DFT results

CaMg2GaN3 (P63mc) by DFT-r2SCAN → density 3.77 g/cm³, cohesive energy 4.12 eV/atom
orthorhombic dicesium dimolybdate (Cs2Mo2O7) (#64) by DFT-r2SCAN → density 4.19 g/cm³, cohesive energy 5.17 eV/atom